Simulation summary

We ran revPBE+U on Eu1 Te1 (space group Fm-3m) and found that its net magnetization is 3.50 μ_B/atom.
We ran TASK on Al1 Cr4 Cu1 S8 (space group F-43m) (at 9 GPa) and found that its net magnetization is 0.86 μ_B/atom.